Calculated properties

Crystal; Symmetry; System; Functional; Remark; Result
Hf9Se2S16; C2/m; middle pair; rVV10; -; interaction energy of the pair (negative for attraction) -0.013 eV
D019 trititanium aluminide; -; W substituting for Ti, 1 in every 18 substituted; MS0; doubtful: it includes the strain energy of another functional's geometry; substitution energy 0.46 eV
Ga2SiS; I-42d, No. 122; (110) surface plane, 5.9 Å thick film; HSE06; -; "mean distance to the nearest neighbour 2.382 Å; distance between the film's outermost nuclei 5.078 Å; shortest distance between two atoms 2.339 Å"
Ta4Ru3Al; P4/mmm; (110) surface, 8.5 Å film; PBEsol; -; work function 4.46 eV
V2Se5; Pmmn, No. 59; -; r2SCAN+D3(BJ); -; formation energy -0.40 eV per atom
Sr3Ta2TiO9; P-3m1; -; MACE-MPA-0 (machine-learned potential); -; bulk modulus 172 GPa
Mo2WZrS8; P-6m2, No. 187; -; GFN1-xTB (tight binding); doubtful: it relaxed to a cell whose proportions differ from the given one's by over 8%; density of states within about 0.4 eV of the Fermi level 0.197 states/eV per atom
α-trisilicon tetranitride; P31c, No. 159; Re substituting for Si (site 1 of 2), 1 in every 12 substituted; TASK; -; theoretical gap between filled and empty levels 0.885 eV